Simulation summary

We ran r²SCAN on intermetallic Mn2Fe2PdNi3 [C2/m] and found that its magnetization M is 0.0 Bohr magnetons per atom. We ran PBEsol+SOC on L12 FePt3 (-1.6% (001) biaxial strain) (remark: not the ground state) and found that its magnetization M is 1.0 Bohr magnetons per atom. Measurements on unstrained FePt3 (disordered, Fm-3m) find a saturation moment per atom of 1 μB (disordered by plastic deformation, 24.9 at.% Fe). We ran rSCAN on the cobalt gallium germanide CoGaGe [P4/nmm] and found that its magnetization M is 0.2 Bohr magnetons per atom. We ran TM on NiRhPdGa [F-43m] (-1% biaxial strain in the (001) plane) and found that its magnetization M is 0.2 Bohr magnetons per atom. When D019 MoCo3 (under uniaxial strain of -1% in the [1-100] direction) is calculated with HISS, the magnetization M is 1.5 Bohr magnetons per atom. When the cerium iron germanide Ce2FeGe4 [Amm2] (under uniaxial strain of +2% in the [100] direction) is calculated with r²SCAN, the magnetization M is 0.3 Bohr magnetons per atom. When the silver cobalt tin sulfide Ag2CoSnS4 [I-4] is calculated with PBEsol, the magnetization M is 0.0 Bohr magnetons per atom. When CrAg5 [C2/m] is calculated with r²SCAN, the magnetization M is 0.0 Bohr magnetons per atom. We ran PBEsol on intermetallic Cr4Al3 [I4/mmm] and found that its magnetization M is 0.1 Bohr magnetons per atom. We ran r²SCAN on Sc2TiInO6 [R3] (at 6 GPa) and found that its magnetization M is 0.1 Bohr magnetons per atom. When FeMn [Pm-3m] is calculated with revTPSS (remark: doubtful: the result may owe much to the strain of another method's geometry), the magnetization M is 1.7 Bohr magnetons per atom. When RuFeCoGa [P-42m] is calculated with HSE03, the magnetization M is 1.3 Bohr magnetons per atom.